Calculated properties

At the r²SCAN level, orthorhombic TiMo3B4 (Amm2) shows a net magnetization of 0.00 μB/atom.
According to r²SCAN, at 0 K, by one route, rhombohedral NaCdF3 (R3c) has a P_sp of 30.1 μC/cm2.
At the Boltzmann equation in r²SCAN level, melilite-type La2Be2GeO7 shows a relative coherence contribution to the lattice thermal conductivity at 300 K (BTE, r2SCAN) of 6 %, a mean κ_lat at T = 300 K obtained by solving the phonon Boltzmann equation with r2SCAN force constants of 6.86 W m⁻¹ K⁻¹, an anisotropy factor κ_lat(max)/κ_lat(min) at T = 300 K from the BTE with the r2SCAN meta-GGA of 1.07, a r2SCAN BTE phonon thermal conductivity κ_ph in the direction of poorest heat conduction at 300 K of 6.70 W m⁻¹ K⁻¹, an average relative linewidth ⟨Γ/ω⟩ at 300 K from the r2SCAN phonon Boltzmann equation of 2.0 % and a r2SCAN lattice thermal conductivity at 300 K for a grain size of 20 nm of 2.2 W m⁻¹ K⁻¹.
At the r²SCAN level, cubic PdCdSb (F-43m) shows an integrated solar absorptance A_sol of an optically flat surface of 41 %, a −ε_1/ε_2 at 633 nm of 0.00, a reflectance R at λ = 633 nm of 41 % and a luminous transmittance in daylight (10 nm film) of 32 %.
According to r²SCAN, orthorhombic Sr2CaF6 (Immm) has a heat of formation of -4.23 eV per atom.
According to PET-MAD, tetragonal GaAl7 (P4/mmm) (temperature: 800) has a mean linear thermal expansion coefficient from 300 to 800 K by molecular dynamics with a universal interatomic potential of 30.2 ppm/K and a max-to-min spread Δα of the unit-cell axial expansivities between 300 and 800 K in MD simulations using a universal potential of 3.5 ppm/K.
At the r²SCAN level, rhombohedral NiCuAl2Si2 (R3m) shows a ρ_calc of 4.56 g/cm3, a decomposition energy ΔE_d (compound minus competing phases) of 0 meV per atom, a cohesive energy of the solid of 4.52 eV per atom and a N(E_F) of 0.17 per eV per atom.
According to r²SCAN, monoclinic NaYP2O7 (P21) has a heat of formation of -2.87 eV per atom.
According to a fit to the RPA's screening (on r²SCAN's bands), triclinic NaCaIBr2 (P-1) has an inverse screening length of 1.17 Å⁻¹.
At the r²SCAN level, tetragonal LuPd2 (I4/mmm) shows a net magnetization of 0.00 μB/atom.
At the GGA-PBEsol level, hexagonal KZn4SnAs2 (P-6m2) shows an average volume per atom of 22.3 Å^3/atom.
At the r²SCAN level, rhombohedral LiNbWO6 (R3) shows a hydrostatic piezoelectric charge coefficient of 10.3 pC/N, a lowest eigenvalue of the piezoelectric strain tensor d_3jk (field along polar axis 3) of 0.4 pC/N, a highest piezoelectric charge constant in shear of 201.1 pC/N and a max. thickness-shear k² of 71.8 %.
At the r²SCAN+rVV10 level, rhombohedral PtSeS (R3m) shows a ρ_calc of 8.01 g/cm3, a decomposition energy ΔE_d (compound minus competing phases) of 22 meV per atom and a cohesive energy of the solid of 4.39 eV per atom.
At the PBE0 level, CsMoO2(AsO4) (Fddd) shows a theoretical band gap of 5.06 eV.
According to HSE06, monoclinic MnCl3 (Cc) has a theoretical lowest direct bandgap of 1.68 eV.
According to the learned potential PET-MAD, at its own relaxed structure and not DFT's, La3Ge2Br3 (Cmcm) has a volume V after geometry optimisation with a machine-learned force field of 28.88 Å^3/atom, a formation energy ΔE_f with structures relaxed and evaluated by a machine-learned interatomic potential of -1.573 eV per atom and a formation energy with respect to competing phases, with relaxations and energies from the same ML interatomic potential of 100 meV per atom.
At the r²SCAN+rVV10 level, rhombohedral LiBe2(BO3)F2 (R32) shows an average volume per atom of 14.3 Å^3/atom.
At the r²SCAN+rVV10 level, trigonal Ba4Hg2Te3 (P-3m1) shows a ρ_calc of 6.20 g/cm3, a decomposition energy ΔE_d (compound minus competing phases) of 47 meV per atom, a cohesive energy of the solid of 3.55 eV per atom and a N(E_F) of 0.31 per eV per atom.
According to r²SCAN+rVV10 with independent particles and HSE06's gap, at 589 nm, TcO3F (P21/c) has a birefringence Δn at 589 nm for a photon energy below the direct gap of 0.215 and a refractive index at 589 nm (for photon energies below the direct gap) of 2.08.
At the r²SCAN, of the electrons alone, at long wavelengths level, tetragonal KNaAl2Te4 (I422) shows a refr. index of 2.436 and a refractive index anisotropy (Δn) of 0.282.
According to HSE06, triclinic HgPSe2S (P-1) has a theoretical band gap of 1.88 eV.
According to r²SCAN, at 300 K with vibrations, rhombohedral Li2HF (R-3m) has a V(300 K) from r2SCAN with phonon contributions of 8.53 Å^3/atom.
According to r²SCAN, Ca4GeSeS4 (Pmn21) has a ρ_calc of 3.15 g/cm3 and a cohesive energy of the solid of 4.63 eV per atom.
According to r²SCAN, L21 Pd2ZrAl has a net magnetization of 0.00 μB/atom.
According to r²SCAN, tetragonal RbOs2P2 (I4/mmm) has a heat of formation of -0.46 eV per atom.
According to r²SCAN, LiTiSi (P4/nmm) has an average volume per atom of 14.9 Å^3/atom.
According to r²SCAN+D4, orthorhombic AgBiSCl2 (Cmcm) has an ω_max(Γ) without LO-TO splitting of 317 cm⁻¹, a strongest Raman mode frequency of 286 cm⁻¹ and an area fraction of the strongest peak in the Raman spectrum of 47 %.
According to r²SCAN+rVV10, monoclinic As4Te3S (C2/c) has a ρ_calc of 4.96 g/cm3, a decomposition energy ΔE_d (compound minus competing phases) of 70 meV per atom and a cohesive energy of the solid of 2.83 eV per atom.
According to r²SCAN, hexagonal Sc3Mg3RhPd2 (P-62m) has a ρ_calc of 5.10 g/cm3, a decomposition energy ΔE_d (compound minus competing phases) of 55 meV per atom, a cohesive energy of the solid of 4.03 eV per atom and a N(E_F) of 0.69 per eV per atom.
According to r²SCAN, cubic SrAuN (F-43m) has a ρ_calc of 8.71 g/cm3, a decomposition energy ΔE_d (compound minus competing phases) of 724 meV per atom and a N(E_F) of 0.09 per eV per atom.
According to Slack's formula on r²SCAN's elastic constants, rhombohedral RhBO3 (R-3c) has a phonon thermal conductivity at T = 300 K (Slack model) of 18.6 W m⁻¹ K⁻¹.
According to r²SCAN, orthorhombic Ba3TiO5 (Amm2) has an average volume per atom of 16.7 Å^3/atom.